Simulation summary

When the [Zn(C₂H₃O₂)(H₂O)₅]⁺ cation in water (octahedral, singlet, ligand bound by 1 carboxyl O; ligand, in any protonation state: acetate) is calculated with ωB97M-V/SMD//B3LYP-D4 with no outer waters, the Wiberg index of the zinc–carboxyl oxygen bond is 0.15, the lowest Zn–H2O bond order (Wiberg) is 0.10 and the max. WBI(Zn–OH2) is 0.12.

When [Zn(C₃H₅NO₂S)(H₂O)₂] in aqueous solution (distorted trigonal bipyramidal, singlet, ligand bound by 1 amine N, 1 carboxyl O and 1 thiol S; ligand, in any protonation state: L-cysteinate) is calculated with ωB97M-V/SMD//B3LYP-D4 with no outer waters, the Wiberg index of the zinc–carboxyl oxygen bond is 0.10, the Wiberg index of the zinc–amine nitrogen bond is 0.12, the Wiberg bond order from Zn to the ligand's thiol S is 0.31, the lowest Zn–H2O bond order (Wiberg) is 0.10 and the max. WBI(Zn–OH2) is 0.11.

When [Zn(C₄H₄O₄)(H₂O)₅] in aqueous solution (octahedral, singlet, ligand bound by 1 carboxyl O; ligand, in any protonation state: succinate) is calculated with ωB97M-V/SMD//B3LYP-D4 with no outer waters, the Wiberg index of the zinc–carboxyl oxygen bond is 0.13, the lowest Zn–H2O bond order (Wiberg) is 0.10 and the max. WBI(Zn–OH2) is 0.11.

When the [Zn(C₃H₆NO₂)(H₂O)₄]⁺ cation in water (octahedral, singlet, ligand bound by 1 amine N and 1 carboxyl O; ligand, in any protonation state: β-alaninate) is calculated with ωB97M-V/SMD//B3LYP-D4 with no outer waters, the Wiberg index of the zinc–carboxyl oxygen bond is 0.14, the Wiberg index of the zinc–amine nitrogen bond is 0.17, the lowest Zn–H2O bond order (Wiberg) is 0.09 and the max. WBI(Zn–OH2) is 0.10.

We ran ωB97M-V/SMD//B3LYP-D4 with no outer waters on [Zn(C₄H₄O₆)(H₂O)₅] in aqueous solution (octahedral, singlet, ligand bound by 1 carboxyl O, protonated at alcohol O ×2; ligand, in any protonation state: L-tartrate) and found that its Wiberg index of the zinc–carboxyl oxygen bond is 0.13, its lowest Zn–H2O bond order (Wiberg) is 0.10 and its max. WBI(Zn–OH2) is 0.12.